formula; case; theory; remark; result
clean Rh(111); W atom (bonded to 6 F, and to Rh of the surface) of intact adsorbed WF6, coverage 1.01 per nm²; r2SCAN+rVV10; -; "smallest bond length d(W–F) 1.87 Å; longest W–F bond length 2.07 Å; distance from adsorbate W to the bonded surface Rh atom 2.35 Å; z coordinate relative to the highest non-hydrogen atom of the slab without adsorbate 2.4 Å"
clean Mo(110); W atom (bonded to 6 F, and to Mo of the surface) of intact adsorbed WF6, coverage 0.89 per nm²; r2SCAN+rVV10; "partly dissociated, with a bond stretched by over 18%; at best metastable, as a reacted form is lower"; "smallest bond length d(W–F) 1.90 Å; longest W–F bond length 2.25 Å; distance from adsorbate W to the bonded surface Mo atom 2.49 Å; z coordinate relative to the highest non-hydrogen atom of the slab without adsorbate 2.1 Å"
amorphous Al2O3 with 7.2 F per nm²; W atom (bonded to 6 F, and to O of the surface) of intact adsorbed WF6, coverage 0.90 per nm²; r2SCAN+rVV10; "one small patch, and a learned potential made the glass; the surface is metastable, as it has a lower form; a bond of the surface opens"; "smallest bond length d(W–F) 1.82 Å; longest W–F bond length 2.12 Å; distance from adsorbate W to the bonded surface O atom 1.79 Å; z coordinate relative to the highest non-hydrogen atom of the slab without adsorbate -0.2 Å"
bare AlN(10-10); "W atom (in F4W; bonded to 4 F, and to 2 N of the surface) of reacted WF6 (split into F4W (on Al and N) and 2 × F (on Al)), coverage 1.08 per nm²"; r2SCAN+rVV10; other products may be lower; "smallest bond length d(W–F) 1.83 Å; longest W–F bond length 2.26 Å; distance from adsorbate W to the bonded surface N atom 1.85 Å; z coordinate relative to the highest non-hydrogen atom of the slab without adsorbate 1.4 Å"
amorphous InGaZnO4 with 6.9 OH groups/nm²; "W atom (in F5W; bonded to 5 F, and to 2 O of the surface) of the adsorbed product of the step O-H* + WF6 → O-WF5* + HF, coverage 0.86 per nm²"; r2SCAN+rVV10; "one small patch, and a learned potential made the glass; the surface is metastable, as it has a lower form; the product may have lower forms"; "smallest bond length d(W–F) 1.85 Å; longest W–F bond length 2.12 Å; shortest W(adsorbate)–O(surface) bond length 1.79 Å; d_max(W–O) to the surface 2.05 Å; z coordinate relative to the highest non-hydrogen atom of the slab without adsorbate 0.0 Å"